- orthorhombic AlTi4Ge2AsO16 (Pmma, orthorhombic), (001) surface plane, against: TiO2: band alignment (HSE06, as a correction to r2SCAN+rVV10) barrier for electrons from rutile TiO2 by HSE06 -1.03 eV, barrier for holes from rutile TiO2 by HSE06 0.43 eV, limiting barrier from rutile TiO2 by HSE06 -1.03 eV